DFT-r2SCAN predicts that the Hf 4f level in hafnium tin carbide MAX phase (reference: hafnium, in space group 194) has a binding energy from the Fermi level of 14.41 eV, a binding energy shift of 0.21 eV, an initial state part of the shift of 0.03 eV and a screening part of the shift of 0.18 eV.